Simulation summary

hexagonal Cu3Hf3Ni2 (space group P-62m, no. 189) by r²SCAN (remark: metallic, and in good metals electrons carry most of the heat) -> B/G 2.74, longitudinal sound velocity 4.37 km s⁻¹, transverse sound velocity 2.17 km s⁻¹, average sound speed v_avg 2.43 km s⁻¹, Debye temperature θ_D 291 K, κ_min 0.78 W/(m K)
tetragonal BaCo4P4Sc (space group P4/mmm, no. 123) by r²SCAN (remark: metallic, and in good metals electrons carry most of the heat) -> B/G 1.56, longitudinal sound velocity 5.89 km s⁻¹, transverse sound velocity 3.46 km s⁻¹, average sound speed v_avg 3.84 km s⁻¹, Debye temperature θ_D 461 K, κ_min 1.2 W/(m K)